DFT results

r2SCAN+rVV10 gives pyridine adsorbed on Ge(100)-(2×1), with one SH and one H on each dimer, and every SH on the same side of the row (coverage 0.78 per nm², intact) (remark: at best metastable, as a reacted form is lower in r2SCAN+rVV10) a deformation energy of the surface of 0.16 eV, a deformation energy of the adsorbate of 0.01 eV, an interaction energy of the deformed adsorbate and surface of -0.76 eV and a nonlocal dispersion term of the adsorption energy of -0.28 eV. r2SCAN+rVV10 predicts that N₂O adsorbed on Si(111)-(1×1)-Cl with monolayer Cl termination of the top Si atoms (coverage 0.87 per nm², intact) has a deformation energy of the surface of 0.00 eV, a deformation energy of the adsorbate of 0.00 eV, an interaction energy of the deformed adsorbate and surface of -0.15 eV, a nonlocal dispersion term of the adsorption energy of -0.10 eV, a zero-point energy change on adsorption of 0.01 eV and a highest harmonic wavenumber of the adsorbate of 2337 cm-1. r2SCAN+rVV10 gives AlMe2(OiPr) adsorbed on bare monoclinic HfO2(001) (coverage 0.95 per nm², intact) (remark: the surface is metastable, as it has a lower form; at best metastable, as a reacted form is lower in r2SCAN+rVV10; a bond of the surface opens) a deformation energy of the surface of 0.92 eV, a deformation energy of the adsorbate of 1.42 eV, an interaction energy of the deformed adsorbate and surface of -6.53 eV and a nonlocal dispersion term of the adsorption energy of -0.61 eV. r2SCAN+rVV10 predicts that O3 adsorbed on bare anatase TiO2(001) (coverage 0.78 per nm², intact) (remark: the real surface's reconstruction is left out; the surface is metastable, as it has a lower form; at best metastable, as a reacted form is lower in r2SCAN+rVV10; a bond of the surface opens) has a deformation energy of the surface of 2.59 eV, a deformation energy of the adsorbate of 1.03 eV, an interaction energy of the deformed adsorbate and surface of -5.05 eV, a nonlocal dispersion term of the adsorption energy of -0.17 eV, a zero-point energy change on adsorption of 0.05 eV and a highest harmonic wavenumber of the adsorbate of 946 cm-1. r2SCAN+rVV10 predicts that HNMe2 adsorbed on AlN(0001), with OH on three in four of the top Al atoms and H2O on the rest (coverage 1.00 per nm², intact) (remark: the slab has an unscreened polarization field; the surface is metastable, as it has a lower form; at best metastable, as a reacted form is lower in r2SCAN+rVV10) has a deformation energy of the surface of 0.18 eV, a deformation energy of the adsorbate of 0.01 eV, an interaction energy of the deformed adsorbate and surface of -0.83 eV and a nonlocal dispersion term of the adsorption energy of -0.21 eV. r2SCAN+rVV10 gives CoCp(CO)2 adsorbed on bare InP(110) (coverage 0.68 per nm², intact) a deformation energy of the surface of 0.25 eV, a deformation energy of the adsorbate of 0.13 eV, an interaction energy of the deformed adsorbate and surface of -1.37 eV and a nonlocal dispersion term of the adsorption energy of -0.46 eV. r2SCAN+rVV10 predicts that Ti(NMe2)4 adsorbed on W(110), with half a layer of O in threefold hollows (2×1) (coverage 0.88 per nm², intact) (remark: at best metastable, as a reacted form is lower in r2SCAN+rVV10) has a deformation energy of the surface of 0.64 eV, a deformation energy of the adsorbate of 2.54 eV, an interaction energy of the deformed adsorbate and surface of -5.14 eV and a nonlocal dispersion term of the adsorption energy of -1.35 eV. r2SCAN+rVV10 predicts that α-cristobalite SiO₂(101) with 4.9 F per nm² and adsorbed Si₂Cl₆ (coverage 0.61 per nm², intact) has a deformation energy of the surface of 0.00 eV, a deformation energy of the adsorbate of 0.08 eV, an interaction energy of the deformed adsorbate and surface of -0.57 eV and a nonlocal dispersion term of the adsorption energy of -0.39 eV. r2SCAN+rVV10 gives EtSH adsorbed on bare tetragonal SrTiO3(001), SrO-ended (coverage 0.83 per nm², intact) (remark: the real surface's reconstruction is left out; at best metastable, as a reacted form is lower in r2SCAN+rVV10) a deformation energy of the surface of 0.02 eV, a deformation energy of the adsorbate of 0.02 eV, an interaction energy of the deformed adsorbate and surface of -0.71 eV and a nonlocal dispersion term of the adsorption energy of -0.26 eV. r2SCAN+rVV10 predicts that octafluorocyclobutane adsorbed on bare In0.5Ga0.5As(110) (coverage 0.69 per nm², intact) (remark: the alloy is an ordered stand-in) has a deformation energy of the surface of 0.01 eV, a deformation energy of the adsorbate of 0.01 eV, an interaction energy of the deformed adsorbate and surface of -0.46 eV and a nonlocal dispersion term of the adsorption energy of -0.31 eV. r2SCAN+rVV10 predicts that ZrCl4 adsorbed on bare InAs(110) (coverage 0.64 per nm², intact) has a deformation energy of the surface of 0.41 eV, a deformation energy of the adsorbate of 1.63 eV, an interaction energy of the deformed adsorbate and surface of -3.35 eV, a nonlocal dispersion term of the adsorption energy of -0.44 eV, a zero-point energy change on adsorption of 0.01 eV and a highest harmonic wavenumber of the adsorbate of 395 cm-1. r2SCAN+rVV10 predicts that MeOH adsorbed on β-Si3N4(10-10) with 4.5 NH2 and 4.5 NH per nm² (coverage 0.76 per nm², intact) has a deformation energy of the surface of 0.12 eV, a deformation energy of the adsorbate of 0.02 eV, an interaction energy of the deformed adsorbate and surface of -0.82 eV, a nonlocal dispersion term of the adsorption energy of -0.19 eV, a zero-point energy change on adsorption of 0.05 eV and a highest harmonic wavenumber of the adsorbate of 3257 cm-1. r2SCAN+rVV10 gives MeOH adsorbed on bare rutile GeO2(110) (coverage 0.93 per nm², intact) a deformation energy of the surface of 0.51 eV, a deformation energy of the adsorbate of 0.13 eV, an interaction energy of the deformed adsorbate and surface of -2.39 eV, a nonlocal dispersion term of the adsorption energy of -0.26 eV, a zero-point energy change on adsorption of 0.08 eV and a highest harmonic wavenumber of the adsorbate of 3167 cm-1. r2SCAN+rVV10 gives GaN(0001) with OH on three of every four top Ga atoms and H₂O on the fourth, with adsorbed AsH₃ (coverage 0.95 per nm², intact) (remark: the slab has an unscreened polarization field; the surface is metastable, as it has a lower form) a deformation energy of the surface of 0.01 eV, a deformation energy of the adsorbate of 0.00 eV, an interaction energy of the deformed adsorbate and surface of -0.23 eV, a nonlocal dispersion term of the adsorption energy of -0.13 eV, a zero-point energy change on adsorption of 0.03 eV and a highest harmonic wavenumber of the adsorbate of 2204 cm-1. r2SCAN+rVV10 gives CF₂ on α-Al₂O₃(0001) after chlorination, with terminal Cl at 5.1/nm² and bridging OH at 5.1/nm² (coverage 0.73 per nm², intact) (remark: at best metastable, as a reacted form is lower in r2SCAN+rVV10; a bond of the surface opens) a deformation energy of the surface of 3.14 eV, a deformation energy of the adsorbate of 0.33 eV, an interaction energy of the deformed adsorbate and surface of -4.26 eV, a nonlocal dispersion term of the adsorption energy of -0.27 eV, a zero-point energy change on adsorption of 0.12 eV and a highest harmonic wavenumber of the adsorbate of 1203 cm-1. r2SCAN+rVV10 predicts that O3 adsorbed on bare diamond(100), with symmetric dimers (2×1) (coverage 0.99 per nm², intact) (remark: a lower magnetic state wasn't used) has a deformation energy of the surface of 0.97 eV, a deformation energy of the adsorbate of 1.68 eV, an interaction energy of the deformed adsorbate and surface of -7.72 eV, a nonlocal dispersion term of the adsorption energy of -0.24 eV, a zero-point energy change on adsorption of 0.10 eV and a highest harmonic wavenumber of the adsorbate of 1161 cm-1. r2SCAN+rVV10 gives MoF₆ adsorbed at a hydroxylated wurtzite ZnO(0001) surface bearing 5.6 OH in bridging sites per nm² (coverage 0.92 per nm², intact) (remark: partly dissociated, with a bond stretched by over 18%; the slab has an unscreened polarization field; a bond of the surface opens) a deformation energy of the surface of 4.37 eV, a deformation energy of the adsorbate of 4.87 eV, an interaction energy of the deformed adsorbate and surface of -12.44 eV and a nonlocal dispersion term of the adsorption energy of -0.39 eV. r2SCAN+rVV10 predicts that SiMe3(NMe2) adsorbed on TiN(111), with a full layer of F in the places of the next N (coverage 1.08 per nm², intact) (remark: an idealized termination) has a deformation energy of the surface of 0.01 eV, a deformation energy of the adsorbate of 0.02 eV, an interaction energy of the deformed adsorbate and surface of -0.54 eV and a nonlocal dispersion term of the adsorption energy of -0.44 eV.